{"compound": "WMoSe4", "space_group": "P-6m2", "method": "GFN1-xTB (tight binding)", "hole effective mass mh* harmonically averaged over directions [m_0]": 0.674}
{"compound": "BaMg2Bi2", "space_group": "P-3m1", "method": "rSCAN", "remark": "doubtful: it includes the strain energy of another functional's geometry", "ΔHf [eV atom⁻¹]": -0.79}
{"compound": "In2MgZnSi2N6", "space_group": "P1", "system": "2 + 2 superlattice", "method": "PET-OMat-S+D3(BJ) (machine-learned potential)", "ΔHf [eV atom⁻¹]": -0.75}
{"compound": "ZrS2", "system": "two-dimensional structure", "method": "LDA", "calculated band gap [eV]": 0.98}
{"compound": "GeSb2S4", "system": "two-dimensional structure, double layer, interlayer rotation 180°, S at the Sb top site", "method": "rev-vdW-DF2", "density of states within about 0.2 eV of the Fermi energy [states/eV per atom]": 0.120, "interlayer binding energy of the bilayer [J/m²]": 0.328}
{"compound": "NaLiSb2Se4", "space_group": "Pmm2", "system": "3/3 SL", "method": "r²SCAN", "remark": "doubtful: the gap is so narrow that the bands may be crossed or inverted", "calculated band gap [eV]": 0.10}
{"compound": "Bi2Te2S", "system": "two-dimensional structure, bilayer, 0° twist, Te atop S", "method": "rVV10", "calculated band gap [eV]": 0.63}
{"compound": "CdBr2", "system": "sheet, two layers, turned 180°, Br over a deeper Br", "method": "r²SCAN+D3(BJ)", "a [Å]": 3.988, "mean nearest-neighbour distance [Å]": 2.785, "thickness d from the bottommost to the topmost atom [Å]": 9.461, "centre-to-centre interlayer spacing [Å]": 6.324}
{"compound": "rhombohedral Ni3Se2", "space_group": "R32", "method": "LDA", "ΔHf [eV atom⁻¹]": -0.32, "experiment": "formation enthalpy -179.5 kJ/mol, or -0.3721 eV/atom (298.15 K, direct reaction calorimetry)"}
{"compound": "ScAlO3", "space_group": "Pm-3m", "method": "r²SCAN", "density [g/cm^3]": 4.232, "mean nearest-neighbour distance [Å]": 1.955, "a [Å]": 3.610, "mean separation ⟨d⟩ between scandium and its 12 closest neighbors [Å]": 2.553, "experiment": "ScAlO3 (perovskite, Pnma): density 4.28 g/cm³"}
{"compound": "FeZnSb2", "space_group": "P-3m1", "method": "PET-OMat-S (machine-learned potential)", "ΔHf [eV atom⁻¹]": 0.02}
{"compound": "LaYGe4", "space_group": "P6/mmm", "system": "2 + 2 superlattice", "method": "PBEsol", "calculated band gap [eV]": 0.00}
{"compound": "Cd2Zn2TeSe2S", "space_group": "R3m", "system": "1 + 1 superlattice", "method": "Stillinger-Weber (force field)", "C44 [GPa]": 28.82}
{"compound": "Ga3AlSb2As2", "space_group": "Pmm2", "system": "2/2 SL", "method": "PET-MAD-S 1.6 (machine-learned potential)", "Debye temperature from elastic wave velocities [K]": 294.2}
{"compound": "PtSSe", "system": "two-dimensional structure, bilayer, 0° twist, S atop Se", "method": "HSE06", "remark": "doubtful", "valence band maximum below the vacuum level [eV]": 5.53}
{"compound": "Al3P2As", "space_group": "Cm", "method": "MACE-MPA-0 (machine-learned potential)", "compression modulus [GPa]": 88}
{"compound": "Ga2AsP", "space_group": "P-4m2", "system": "2/2 SL", "method": "r²SCAN", "density [g/cm^3]": 4.746, "mean nearest-neighbour distance [Å]": 2.399, "a [Å]": 3.930, "lattice parameter c [Å]": 11.11, "mean separation ⟨d⟩ between phosphorus and its 4 closest neighbors [Å]": 2.379, "mean separation ⟨d⟩ between arsenic and its 4 closest neighbors [Å]": 2.435}
{"compound": "VTe2", "system": "two-dimensional structure, bilayer, parallel stacking, Te over Te", "method": "rev-vdW-DF2", "net spin moment [Bohr magnetons per atom]": 0.32}
{"compound": "MgZnCd2O4", "space_group": "P-4m2", "system": "1/1 SL", "method": "PBEsol", "me* [m_0]": 0.11}
{"compound": "InGaB2P2Sb2", "space_group": "P3m1", "system": "1/1 SL", "method": "LDA", "ΔHf [eV atom⁻¹]": 0.07}
{"compound": "TaS2", "system": "two-dimensional structure, bilayer, parallel stacking, S above subsurface S", "method": "r²SCAN+D3(BJ)", "work function Φ [eV]": 5.13}
{"compound": "Rb2NaAuO", "space_group": "P4/mmm", "method": "PBEsol", "polycrystalline shear modulus in the Voigt-Reuss-Hill approximation [GPa]": 12.68, "Hill-averaged Young's modulus [GPa]": 31.82, "C11 [GPa]": 43.99, "C12 [GPa]": 6.31, "C13 [GPa]": 10.43, "C33 [GPa]": 54.12}
{"compound": "MgZnO2", "space_group": "P4/mmm", "method": "PW91", "V/N [Å3/atom]": 9.9}
{"compound": "HgPbMg2Se4", "space_group": "P3m1", "system": "2/2 SL", "method": "PET-OMAD-S (machine-learned potential)", "V/N [Å3/atom]": 29.6}
{"compound": "Ga2SbAs", "space_group": "P-4m2", "system": "3/3 SL", "method": "PBE", "remark": "doubtful: the k-mesh, or the interpolation on it, may be too coarse", "Debye temperature from elastic wave velocities [K]": 270.0}
{"compound": "YBiSc2O6", "space_group": "P-6m2", "system": "2 + 2 superlattice", "method": "MACE-MPA-0 (machine-learned potential)", "compression modulus [GPa]": 134}
{"compound": "TiWCo4Al2", "space_group": "P4/mmm", "system": "1 + 1 superlattice", "method": "PET-OMat-S (machine-learned potential)", "V/N [Å3/atom]": 12.7}
{"compound": "Ta2TiWC2N2", "space_group": "P3m1", "system": "2/2 SL", "method": "r²SCAN", "density of states within about 0.4 eV of the Fermi energy [states/eV per atom]": 0.377}
{"compound": "NiBr2", "system": "two-dimensional structure", "method": "SevenNet-l3i5+D3(BJ) (machine-learned potential)", "ΔHf [eV atom⁻¹]": -0.50}
{"compound": "CdCl2", "system": "sheet", "method": "PBE+D3(BJ)", "electron affinity (EA) [eV]": 4.03}
{"compound": "WRu2Co", "space_group": "P-6m2", "method": "revPBE", "calculated band gap [eV]": 0.00}
{"compound": "PbBr2", "system": "two-dimensional structure, bilayer, 0° twist, Br atop Pb", "method": "HSE06@PBE", "calculated minimum direct band gap [eV]": 3.603}